Computed values

hybrid DFT (HSE06) predicts that orthorhombic MgGeN₂ (space group Pna2₁, No. 33) (temperature: 500) has a c-axis κ_l at T = 500 K obtained by solving the BTE at the HSE06 level of 37.09 W m-1 K-1.